Calculations on La4Ge2I3 (P-3m1, #164) with linear response in r2SCAN yield an electron-phonon coupling λ in r2SCAN of 0.27. Calculations on Mo2Ga2C (P63/mmc, #194) with linear response in r2SCAN yield an electron-phonon coupling λ in r2SCAN of 0.30. With linear response in r2SCAN, we obtain for SrAu2Sb2 (P21/m, #11) an electron-phonon coupling λ in r2SCAN of 0.66.